MACE-MPA-0 (machine-learned potential) run on Mg4Ta2O9 (P-3c1), P-3c1 order with 17% unlike pairs finished: total energy with respect to the P-3c1 configuration with 50% unlike-atom pairs = 181.8 meV atom⁻¹